First-principles data

short-circuited TaC(111)/Hf0.5Zr0.5O2(001)/TaC(111) capacitor with a polar Pca2_1 film and C-terminated electrodes, 8 cation planes thick, ordered alloy, rock-salt TaC strained to fit the film, single domain, polarization counted from cubic fluorite, planes counted from the interface that the polarization points away from
functional: r2SCAN+rVV10
remark: not checked against measurements; an electrode reconstructed; an interface reacted
layer-resolved density of states at E_F for cation layer 1: 0.036 per eV per cation
layer-resolved density of states at E_F for cation layer 2: 0.0019 per eV per cation
layer-resolved density of states at E_F for cation layer 3: 0.00013 per eV per cation
layer-resolved density of states at E_F for cation layer 4: 8.1e-06 per eV per cation
layer-resolved density of states at E_F for cation layer 5: 1.3e-05 per eV per cation
layer-resolved density of states at E_F for cation layer 6: 0.00017 per eV per cation

polar Pca2_1 Hf0.5Zr0.5O2(111) slab between the (0001) faces of two ruthenium electrodes shorted together, 6 cation planes thick, ordered alloy, hcp Ru strained to fit the film, abrupt single-domain model, polarization counted from cubic fluorite, with 1/2 O removed and 1/2 F added for each outermost cation at its top interface, polarized toward the top interface, planes counted from the interface that the polarization points away from
functional: r2SCAN+rVV10
remark: not checked against measurements
layer-resolved density of states at E_F for cation layer 1: 0.099 per eV per cation
layer-resolved density of states at E_F for cation layer 2: 0.0058 per eV per cation
layer-resolved density of states at E_F for cation layer 3: 0.00029 per eV per cation
layer-resolved density of states at E_F for cation layer 4: 0.00032 per eV per cation
layer-resolved density of states at E_F for cation layer 5: 0.0076 per eV per cation
layer-resolved density of states at E_F for cation layer 6: 0.18 per eV per cation